Calculated properties

1. 4H-SiC [P63mc], N on C's site next to interstitial N, 4H polytype, charge +1, Cs symmetry, local vibrational mode: the highest of 5, mainly a stretch of C-N: DFT (r2SCAN) harmonic wavenumber 1309 cm^-1, harmonic frequency with ¹⁵N substituted for ¹⁴N at both N atoms of the defect 1289 cm^-1, harmonic wavenumber for ¹²C → ¹³C isotopic substitution at a site 1.39 Å from the N atom of the defect 1282 cm^-1
2. bare InP(110), gain peak (mostly the umbrella of CH3 bonded to Si; the lower in wavenumber of 2 such) in the infrared difference spectrum (after less before, reacting groups only, field normal to the surface, 20 cm-1 line width) of the step SiMe3(NMe2) → SiMe3* + NMe2*, 1.5 nm² cell: r²SCAN+rVV10 (remark: the product may have lower forms) harmonic wavenumber 1233 cm^-1
3. clean Ru(0001), band of the antisymmetric deformation of CH3 bonded to N (the lower in wavenumber of 2 such; 2 modes per cell) at the reacting site before the step NMe2* → NMe* + CH3* (earlier: NMe2 is adsorbed alone), simulation cell of 1.0 nm²: rev-vdW-DF2 (remark: such values missed their lab check in r2SCAN+rVV10) intensity-weighted band centre (harmonic) 1325 cm^-1
4. β-Si3N4(0001) with 6.0 NH2 and 6.0 NH per nm², band of the Si-N stretch of NH2 bonded to Si (3 modes per cell) at the reacting site before the step N-H* + Mo(NtBu)2(NMe2)2 → N-Mo(NtBu)2(NMe2)* + HNMe2, 1.5 nm² cell: r²SCAN+rVV10 (remark: such values missed their lab check in r2SCAN+rVV10) intensity-weighted band centre (harmonic) 835 cm^-1, harmonic vibrational frequency upon H-to-D isotopic substitution 794 cm^-1
5. a-InGaZnO₄ surface at a coverage of 6.9 OH/nm², band of the Hf-O stretch of O bonded to Hf and two Zn (mixed with the Zn-O stretch of O bonded to Hf and two Zn; skeletal bend at Zn bonded to four O; one mode per cell) at the reacting site after the step O-HfCl3* + H2O → O-HfCl2(OH)* + HCl (earlier: HfCl4 binds at O-H and loses Cl as HCl), simulation cell of 1.2 nm²: DFT (PBEsol) (remark: such values missed their lab check in r2SCAN+rVV10; one small patch, and a learned potential made the glass; other bonds also changed, which the equation doesn't show; the product may have lower forms) harmonic wavenumber 751 cm^-1
6. surface-hydroxylated α-Al₂O₃(0001) with bridge-bonded OH at an areal density of 15.3 nm⁻², gain peak (mostly the O-H stretch of hydrogen-bonded OH bonded to two Al and Hf; the lower in wavenumber of 2 such) in the infrared difference spectrum (after less before, reacting groups only, field normal to the surface, 20 cm-1 line width) of the step O-H* + Hf(OMe)4 → O-Hf(OMe)3* + MeOH, simulation cell of 1.4 nm²: r²SCAN+rVV10 (remark: such values missed their lab check in r2SCAN+rVV10; the product may have lower forms) harmonic wavenumber 3622 cm^-1
7. clean Rh(111), band of the C-O stretch of CO bonded to three Rh (one mode per cell) at the reacting site after the step CoCp(CO)2 → Co(C5H5)(CO)* + CO*, simulation cell of 1.0 nm²: rev-vdW-DF2 (remark: such values missed their lab check in r2SCAN+rVV10; the product may have lower forms) harmonic wavenumber 1704 cm^-1
8. hydroxylated m-HfO₂(-111) (2.3 terminal OH and 2.3 μ-OH per nm²), band of the O-H stretch of hydrogen-bonded OH bonded to two Hf (one mode per cell) at the reacting site before the step O-H* + AlMe3 → O-AlMe2* + CH4, simulation cell of 1.3 nm²: rev-vdW-DF2 (remark: such values missed their lab check in r2SCAN+rVV10) harmonic wavenumber 2949 cm^-1